Simulation summary

Q: What does r2SCAN+rVV10 give for the etch step F2(g) → F (on a further Si) + F (on the site's neighbour Si and the site's own Si), with the surface's Si-Si (the named bond) parted (the first reaction of F2 near the Si-Si back bond of (*Si)2(*SiF)SiF; biaxially strained by -2%) on (100) silicon with a 2×1 dimer reconstruction and every dimer atom singly F-terminated (cell area 1.14 nm²) (remark: its k-points omit Γ, so the gap may be too wide)?
A: The slab HOMO energy vs. vacuum before the reaction step is -6.62 eV and the lowest unoccupied level of the slab relative to the vacuum level before reaction is -5.21 eV.

Task: estimate the r2SCAN+rVV10 result for the etch step (*Si)2SiCl2 → the surface without it + SiCl2(g) (SiCl2 leaving; once the site has reacted with 1 HCl) on Si0.5Ge0.5(100)-(2×1), with one Cl on each dimer atom (at the Si that starts bonded to Cl at 2.06, Cl at 2.07, Si at 2.36 and Si at 2.38 Å, whose 2.36 Å bond breaks, whose 2.38 Å bond breaks, 1.22 nm² cell) (remark: includes the strain of a crowded layer; its k-points omit Γ, so the gap may be too wide; one random arrangement of the alloy).
Answer: slab HOMO energy vs. vacuum before the reaction step -6.30 eV and lowest unoccupied level of the slab relative to the vacuum level before reaction -4.77 eV

Q: What does r2SCAN+rVV10 give for the reaction Sb(CH3)3(g) → Sb(CH3)2* + CH3* (dissociative adsorption; Sb(CH3)2 goes to the P atom and CH3 to the Ga atom) at two bonded surface atoms (bare Ga and bare P) on pristine (110) facet of GaP (cell area 1.25 nm²) (remark: its k-points omit Γ, so the gap may be too wide)?
A: The slab HOMO energy vs. vacuum before reaction is -5.79 eV and the slab LUMO energy relative to vacuum before the reaction step is -3.92 eV.

Task: estimate the r2SCAN+rVV10 result for the reaction N-H* + N-Ti(NMe2)3* → (N)2Ti(NMe2)2* + HNMe2 (later ligand exchange; following N-H* + Ti(NMe2)4 → N-Ti(NMe2)3* + HNMe2; the grafted Ti is bonded to one NH of the surface) on β-Si₃N₄(0001) functionalized with 6.0 NH₂ and 6.0 NH per square nanometer (cell area 1.50 nm²).
Answer: slab HOMO energy vs. vacuum before reaction -4.21 eV, slab LUMO energy relative to vacuum before the reaction step -1.38 eV and Δμ_⊥ per cell (TS minus unreacted surface, positive toward vacuum) -0.25 e Å

Q: What does r2SCAN+rVV10 give for the reaction Mg-O-H* + Zr(NMe2)4 → Mg-O-Zr(NMe2)3* + HNMe2 (next cycle's ligand exchange; following O-H* + MgCp2 → O-Mg(C5H5)* + CpH and then O-Mg(C5H5)* + H2O → O-Mg(OH)* + CpH; the grafted Mg is bonded to two O and one OH of the surface) on (101)-oriented alpha-cristobalite SiO₂ with a silanol number of 4.9 OH/nm2 (all single silanols) (cell area 1.63 nm²) (remark: the starting surface has a lower form)?
A: The slab HOMO energy vs. vacuum before reaction is -7.20 eV, the slab LUMO energy relative to vacuum before the reaction step is -1.58 eV, the Δμ_⊥ per cell (TS minus unreacted surface, positive toward vacuum) is 0.60 e Å and the q_Hirshfeld(reacting O) at the TS is -0.37 e.

Q: What does r2SCAN+rVV10 give for the etch step (*Ge)GeCl3 + HCl(g) → *GeH + GeCl4(g) (HCl breaking the last Ge-Ge back bond) on H-Ge(111) surface with each top Ge atom singly terminated (cell area 1.25 nm²) (remark: its k-points omit Γ, so the gap may be too wide)?
A: The slab HOMO energy vs. vacuum before the reaction step is -5.34 eV, the lowest unoccupied level of the slab relative to the vacuum level before reaction is -3.85 eV and the highest occupied orbital energy ε_HOMO of the slab relative to E_vac (post-step, any volatile product removed) is -4.69 eV.

Task: estimate the r2SCAN+rVV10 result for a neutral C atom on Si's site in clean Si(001)-2×1, strained by +3.0% in its plane (2.51 nm² cell) (remark: a bare dimer is flat rather than buckled in some state; its k-points omit Γ, so the gap may be too wide; on this stretched face a flat dimer may be lower).
Answer: vacuum-aligned HOMO energy of the slab with C in the top atomic layer -5.09 eV, E_LUMO − E_vac of the slab with C in the topmost atomic layer -4.83 eV, slab HOMO level with C in the first subsurface atomic layer, relative to vacuum -5.10 eV and lowest unoccupied level of the slab with C in the second atomic layer, relative to vacuum -4.83 eV

Task: estimate the r2SCAN+rVV10 result for the etch step *Al + *NH + HF(g) + H2O(g) → *Al-F + *NH-H + H2O(g) (HF splitting its H-F bond over Al and NH, with H2O as the proton's relay) on (10-10)-oriented AlN with one Al–OH bond per surface Al and one N–H bond per surface N (cell area 0.93 nm²) (remark: the surface is metastable, as it has a lower form).
Answer: slab HOMO energy vs. vacuum before the reaction step -6.95 eV and lowest unoccupied level of the slab relative to the vacuum level before reaction -1.85 eV

Q: What does r2SCAN+rVV10 give for the reaction AlCl3 → AlCl2* + Cl* (dissociative adsorption) on clean monoclinic HfO₂ (-111) surface (cell area 1.31 nm²)?
A: The slab HOMO energy vs. vacuum before reaction is -6.86 eV, the slab LUMO energy relative to vacuum before the reaction step is -2.34 eV and the outward dipole moment change of the cell, from the pre-step surface to the adsorbed products is -0.40 e Å.

Q: What does r2SCAN+rVV10 give for the etch step COF2(g) → COF (on 1 Al and 1 O) + F (on 1 Al), with the surface's Al-Al, Al-O and Al-O parted (COF2 breaking its C-F bond) on pristine α-Al₂O₃(0001) (cell area 1.37 nm²)?
A: The slab HOMO energy vs. vacuum before the reaction step is -6.70 eV, the lowest unoccupied level of the slab relative to the vacuum level before reaction is -1.34 eV and the Δμ_⊥ per cell (initial surface → TS, outward positive) is 0.00 e Å.